We ran HSE06 ΔSCF on r2SCAN geometries on an In atom (neighbours O at 2.05, 2.07, 2.10, 2.13 and 2.22 Å; nearest metal Zn at 3.10 Å) in low-density amorphous InGaZnO<sub>4</sub> (4.75 g/cm³) (defect-free, melt-quenched sample 4) (remark: not checked against measurements; a learned potential made the glass) and found that its ΔBE(In 3d) relative to the In mean in the defect-free film is -0.23 eV.